Computed values

4H-SiC/La0.6Al0.4O1.09N0.27 interface by DFT-r2SCAN (remark: a learned potential made the glass) => insulator mass density ρ 5.12 g/cm3, relative permittivity of the insulating film at optical frequencies 4.07
4H-SiC/Ta0.6Nd0.4O1.28N0.55 interface by DFT-r2SCAN (remark: a learned potential made the glass) => insulator mass density ρ 7.68 g/cm3, relative permittivity of the insulating film at optical frequencies 4.96
4H-SiC/Mg2Ta2O7 interface by DFT-r2SCAN (remark: a learned potential made the glass) => insulator mass density ρ 5.99 g/cm3, relative permittivity of the insulating film at optical frequencies 3.49
amorphous Si0.8Ge0.2O2 on GaN by DFT-r2SCAN (remark: a learned potential made the glass) => insulator mass density ρ 2.53 g/cm3, relative permittivity of the insulating film at optical frequencies 2.20
gallium nitride/barium oxide interface by DFT-r2SCAN (remark: a learned potential made the glass) => insulator mass density ρ 5.06 g/cm3, relative permittivity of the insulating film at optical frequencies 3.62
gallium nitride/Ta0.7P0.3O2.5 interface by DFT-r2SCAN (remark: a learned potential made the glass) => insulator mass density ρ 5.10 g/cm3, relative permittivity of the insulating film at optical frequencies 3.19
gallium nitride/Ca2Sc2O5 interface by DFT-r2SCAN (remark: a learned potential made the glass) => insulator mass density ρ 3.12 g/cm3, relative permittivity of the insulating film at optical frequencies 3.50
amorphous Sc2O3 on GaN by DFT-r2SCAN (remark: a learned potential made the glass) => insulator mass density ρ 3.46 g/cm3, relative permittivity of the insulating film at optical frequencies 4.00